First-principles data

Q: What does transition-state theory on HSE06-D3(BJ)//r²SCAN+rVV10 with a CCSD(T) cluster correction give for the etch step (*O)3Si(NH2) + HCl(g) → (*O)3SiCl + NH3(g) (HCl replacing NH2) on α-cristobalite SiO2(101) with 4.9 single silanols per nm² (1.63 nm² cell) (remark: r2SCAN+rVV10 missed its lab check on barriers; a higher saddle may lie on the way; the saddle covers only a later part of the step)?
A: The log10 of the rate of crossing the barrier in s⁻¹ (from the gas at 1 Torr, per free site, 25 °C) is -0.1, the log10 of the rate of crossing the barrier in s⁻¹ (from the gas at 1 Torr, per free site, 250 °C) is 1.1, the log10 of the rate of crossing the barrier in s⁻¹ (from the gas at 1 Torr, per free site, 600 °C) is 1.8, the log10 of the rate constant of crossing the barrier in s⁻¹ (from the adsorbed state, 25 °C) is 1.4, the log10 of the rate constant of crossing the barrier in s⁻¹ (from the adsorbed state, 250 °C) is 6.6 and the log10 of the rate constant of crossing the barrier in s⁻¹ (from the adsorbed state, 600 °C) is 9.4.

Task: estimate the transition-state theory on HSE06-D3(BJ)//r²SCAN+rVV10 result for the reaction SiH2Cl2 → SiH2Cl* + Cl* (dissociative adsorption) on bare Ge(100), with buckled dimers (p(2×2)) (1.28 nm² cell) (remark: r2SCAN+rVV10 missed its lab check on barriers; a barrierless path may exist).
Answer: log10 of the rate of crossing the barrier in s⁻¹ (from the gas at 1 Torr, per free site, 100 °C) 4.7, log10 of the rate of crossing the barrier in s⁻¹ (from the gas at 1 Torr, per free site, 200 °C) 3.8, log10 of the rate of crossing the barrier in s⁻¹ (from the gas at 1 Torr, per free site, 300 °C) 3.3, log10 of the rate of crossing the barrier in s⁻¹ (from the gas at 1 Torr, per free site, 400 °C) 3.0, log10 of the rate constant of crossing the barrier in s⁻¹ (from the adsorbed state, 100 °C) 8.3 and log10 of the rate constant of crossing the barrier in s⁻¹ (from the adsorbed state, 200 °C) 8.9